First-principles data

Li6Br2ICl3 (P1) by evGW0@r2SCAN → theoretical band-gap energy 7.7 eV